[rev-vdW-DF2] clean Cu(111), ordered monolayer of the carboxylic acid C19H38O2 (R-COOH → RCOO* + ½ H2, R = octadecyl) (remark: this kind of calculation missed its lab check): packing density with the lowest energy per molecule among 3.64, 4.55 and 5.21 = 5.21 molecules/nm²
[optB88-vdW on rev-vdW-DF2 geometries] bare (-111) surface of the monoclinic polymorph of HfO2, ordered monolayer of the alcohol C18H38O (R-OH → RO* + H*, R = octadecyl, H* on a surface anion) (remark: this kind of calculation missed its lab check; at one density or more, protons moved, so the layer isn't quite the equation's product): most favorable packing density by energy per molecule (2.29 or 4.58) = 2.29 molecules/nm²